Simulation summary

According to DFT-r2SCAN, the (10-14) surface of calcite-type ScBO3 (R-3c) has an E$_{surf}$ of 1.0 J/m^2.
According to DFT-r2SCAN, the (10$\bar{1}$) surface of monoclinic platinum tin oxide (Pt$_2$SnO$_6$) (P2$_1$/c) has an E$_{surf}$ of 1.8 J/m^2.